{"compound": "Sr2Mg3Rh2", "space_group": "C2/m", "method": "r²SCAN", "DOS at EF [per eV per atom]": 0.51}
{"compound": "NbCrGe", "space_group": "P-62m, No. 189", "method": "r²SCAN", "DOS at EF [per eV per atom]": 0.76}